Simulation summary

DFT (r2SCAN) run on interstitial H near the interface of SiO2 on Si0.75Ge0.25(110) strained to Si, 0.6 Å into the Si0.75Ge0.25 from interface 2, bonded to 1 O at charge +1, bonded to 1 Si at charge -1 (remark: one site in one model; its depth differs with its charge; the same calculation in HSE06 missed its lab check) finished: thermodynamic charge-state transition energy (+1/-1) from the valence band top of Si0.75Ge0.25 = 0.27 eV